Y2CI2 [#164]; HSE06+D3; volume per atom 27.2 Å3/atom
ReCl3 [#166], sulfur on the chlorine site (S(Cl)) (site 3 of 3), sublattice concentration 1/18; r2SCAN+rVV10; lattice parameter along the a axis 10.24 Å; cell length c 19.86 Å; doped-site bond distance d_avg, averaged over the 2 nearest neighbours 2.303 Å; ΔV_atom/V_atom -1.304 %
Pt3TeS4Se, neutral selenium-on-sulfur antisite (Se(S)) (site 2 of 2) in a sheet, 36-site supercell, all Δμ = 0 relative to the elemental phases; GGA-PBEsol; formation energy E_f 0.17 eV
RhIr3La2Si4 [#21], arsenic on the silicon site (As(Si)) (next to 4 Ir and 1 Si), sublattice concentration 1/12; r²SCAN; N(E) within ~0.4 eV of EF 0.383 states/eV per atom
D022 Pd3V [#139], (100) surface, 3.8 Å thick; r²SCAN (remark: not the ground state; doubtful); workfunction 4.79 eV
LaRhNiSi2 [I-4m2], Al substituting for Ni, 1 in 5; GGA-PBEsol; N(E) within ~0.4 eV of EF 0.693 states/eV per atom
Ru6TaHf5 [#71], (001) surface, 13.6 Å thick; r2SCAN+SOC; workfunction 4.37 eV
Al2Ta2Hf [#127], (100) surface, 10.7 Å thick; HISS; calculated VBM–CBM gap 0.00 eV
GaAgMg2Ba [#107], lanthanum on the barium site (La(Ba)), sublattice concentration 1/5; HISS; N(E) within ~0.4 eV of EF 0.510 states/eV per atom
OsCs3O4 [#139], neutral cesium vacancy (V(Cs)) (4-fold site), 32-site supercell, all Δμ = 0 relative to the elemental phases; GGA-PBEsol; formation energy E_f 1.24 eV
β-Co2As2O7 [#12]; HSE; formation energy per atom -1.41 eV per atom
Cd5MgS4Te2 [#156]; optB88-vdW; calculated E_LUMO − E_HOMO 0.000 eV
Al6Cu5Rh [#65], (010) surface, 6.3 Å thick; r²SCAN; nearest-neighbor distance averaged over all atoms 2.550 Å; geometric slab thickness excluding atomic radii 4.289 Å; minimum atomic pair distance r_min 2.543 Å
GaPdMg [#187], neutral gallium-on-palladium antisite (Ga(Pd)), 36-site supercell, all Δμ = 0 relative to the elemental phases; HSE (remark: doubtful: it includes the strain energy of another functional's geometry); formation energy E_f 1.57 eV
RhCu5 [R32]; GGA-PBEsol; C33 309.8 GPa; C44 46.03 GPa; isotropic Poisson ratio (VRH) 0.356; longitudinal sound speed in the polycrystalline material 5.169 km/s; S-wave velocity of the polycrystalline material 2.446 km/s; Debye temperature from elastic constants 359.8 K
β-InSe, carbon on the indium site (C(In)), sublattice concentration 1/16; r2SCAN+rVV10 (remark: doubtful: the moment doesn't fit the electron count, so bands are partly filled on this k-mesh); total magnetization of the cell 0.556 μ_B; largest local spin magnetic moment μ_spin 0.103 μ_B